Simulation summary

Within MACE-MPA-0 (machine-learned potential), P substituting for S (site 2 of 2) in Hf2SSeTe2 in Cm (1 in 4) (remark: doubtful: it includes the strain energy of another functional's geometry) is found to have a substitution energy of 1.70 eV.
Germanium-site antimony in ordered Si0.5Ge0.5 in R-3m (on 1 of 14 sublattice sites) was studied in MACE-MPA-0 (machine-learned potential), where its substitution energy equals 0.56 eV.
Within DFT-PBE, Ag substituting for Ru in B2 RuAl in Pm-3m (1 in 16) is found to have a substitution energy of 0.55 eV.
Palladium-site cobalt in Ga2PdLi in Fm-3m (on 1 of 8 sublattice sites) was studied in DFT-PBEsol, where its substitution energy equals 0.90 eV.